DFT results

Task: estimate the DFT-r2SCAN result for the HfZr2N4 (100) surface in Fd-3m.
Answer: γ_surf 1.21 J/m²